Calculated properties

MoBaF6, (11-20)-cut slab, thickness ≈ 11 Å, indices referred to the ordered cell by DFT (PBEsol) => largest spin moment on one atom 1.366 μB
Pa3P4 in I-43d, P-site Se (Se_P), sublattice concentration 1/16 by HSE06 hybrid DFT => substitution energy 0.01 eV
TaBi3O7 in C2221 by DD-r2SCANH => computed widest gap near the Fermi level 3.794 eV, computed gap between filled and empty levels 3.794 eV
Mo5CrGe2 in P-4m2 by SevenNet-l3i5 (machine-learned potential) => shear modulus (Hill average) 63.59 GPa, Young's modulus (Hill average) 173.1 GPa, highest zone-centre vibration of the computed cell 287.5 cm⁻¹, energy of mixing from Cr3Ge and Mo3Ge in the Pm-3n structure 42.46 meV/atom, Poisson's ratio (Hill average) 0.361, longitudinal speed of sound in a polycrystal 5.556 km/s